Computed values

Compound & Case & Functional & Remark & Result \\
\hline
silicon dangling bond back-bonded to three silicon atoms near the interface of HfSiO4 with Si(001) & 0.6 Å from the bottom HfSiO4/Si(001) interface (interface 2), on the Si side & HSE06 hybrid DFT & one site in one model; this method missed its lab check & isotropic hyperfine coupling constant A_iso of the 29Si nucleus with the most spin density, charge state 0 -302.1 MHz \\
interstitial H near the interface of SiO2 on Si(001) (model 2) & 0.4 Å into the Si from interface 2, bonded to 2 Si at charge +1, bonded to 1 Si at charge -1 & HSE06 hybrid DFT & one site in one model; this method missed its lab check & isotropic hyperfine coupling constant A_iso of the 29Si nucleus with the most spin density, charge state 0 -295.4 MHz \\
O vacancy near where SiO2 meets the (1-100) face of 4H-SiC & 5.5 Å from interface 2 in a-SiO2, coordinated by 2 Si & HSE06 hybrid DFT & one site in one model; this method missed its lab check & isotropic hyperfine coupling constant A_iso of the 29Si nucleus with the most spin density, charge state +1 -1224.7 MHz \\
interstitial H near the interface of amorphous Hf0.5Zr0.5O2 on amorphous SiO2 & 1.3 Å into the amorphous SiO2 from interface 1, bonded to 1 O at charge +1, bonded to 1 Si at charge -1 & HSE06 hybrid DFT & one site in one model; the H stays a proton, with its electrons on the stack's own atoms; this method missed its lab check & isotropic hyperfine coupling constant A_iso of the 29Si nucleus with the most spin density, charge state 0 -1079.1 MHz \\
an N vacancy near the interface of SiO2 on Si3N4 & 5.0 Å into the amorphous Si3N4 from interface 2, at a site bonded to 3 Si & HSE06 hybrid DFT & one site in one model; this method missed its lab check & isotropic hyperfine coupling constant A_iso of the 29Si nucleus with the most spin density, charge state -2 -379.6 MHz \\
near-interface N vacancy in Si3N4/Si(001) & 0.3 Å from interface 1 in a-Si3N4, coordinated by 3 Si & HSE06 hybrid DFT & one site in one model; the carrier is trapped on other atoms nearby; the defect moves or rebonds away from this site; this method missed its lab check & isotropic hyperfine coupling constant A_iso of the 29Si nucleus with the most spin density, charge state 0 -763.3 MHz \\
regular Si-Si bond with added F near the interface of Si4O5N2 on Si(001) & distance from interface 1 into the Si: 1.0 Å & HSE06 hybrid DFT & one site in one model; the defect moves or rebonds away from this site; this method missed its lab check & isotropic hyperfine coupling constant A_iso of the 29Si nucleus with the most spin density, charge state 0 -109.8 MHz \\
Si dangling bond back-bonded to three C atoms near the Al2O3/4H-SiC(0001) interface & 0.9 Å into the 4H-SiC from its (0001) silicon-face interface with Al2O3 (interface 1) & HSE06 hybrid DFT & one site in one model; this method missed its lab check & isotropic hyperfine coupling constant A_iso of the 29Si nucleus with the most spin density, charge state 0 -520.1 MHz \\